DFT results

r2SCAN+D3(BJ)-ATM run on tetragonal BaGeAs2 (I-42d), (110) facet, 13.2 Å film finished: theoretical minimum direct energy gap = 1.285 eV
HSE06 run on orthorhombic BeZnSe2 (Pmc2_1), (010) facet, 13.2 Å film finished: theoretical minimum direct energy gap = 3.396 eV
GW (G0W0 from PBE) run on orthorhombic AuSnInSe3 (Cmcm), (010) facet, 13.9 Å film finished: theoretical minimum direct energy gap = 1.626 eV
WC run on tetragonal Tl2ZnF4 (I4/mmm) finished: theoretical minimum direct energy gap = 3.553 eV
PBEsol run on vacancy-ordered double perovskite Rb2PdBr6 (Fm-3m), (110) surface, 10.9 Å film finished: theoretical minimum direct energy gap = 0.581 eV
HISS run on tetragonal ordered MgS0.5Te0.5 (I-42d), (110) facet, 4.3 Å film finished: theoretical minimum direct energy gap = 4.438 eV
HSE12s run on tetragonal Mg2AgAlS4 (I-42m) finished: theoretical minimum direct energy gap = 3.844 eV
HSE06 run on rhombohedral MgPb4S2Se3 (R3m) finished: theoretical minimum direct energy gap = 0.956 eV
WC run on orthorhombic Ca2CdAsSb (Cmc2_1), (100) facet, 8.8 Å film finished: theoretical minimum direct energy gap = 0.760 eV
HISS run on monoclinic Cu2HfSSe2 (C2/m), (001) facet, 13.3 Å film finished: theoretical minimum direct energy gap = 1.758 eV
HSE06@PBE run on orthorhombic KCNS (Pbcm), (010) facet, 6.6 Å film finished: theoretical minimum direct energy gap = 5.510 eV
LDA run on monoclinic AgCuO2 (P2_1/c), (010) facet, 6.5 Å film finished: theoretical minimum direct energy gap = 0.306 eV